We ran HSE06 on K2Te2 (Pbam, no. 55) and found that its calculated least direct gap is 1.01 eV and its calculated band gap with spin-orbit coupling is 0.92 eV.
We ran HSE06 on Na9CoSi6O18 (R-3, no. 148) and found that its calculated least direct gap is 4.93 eV.
When InSe (Pbca) is calculated with HSE06, the calculated least direct gap is 2.00 eV. Experimentally, InSe (layered) has a smallest direct gap of 1.42 eV (optical).
When zircon-type ThGeO4 is calculated with HSE06, the calculated least direct gap is 5.99 eV.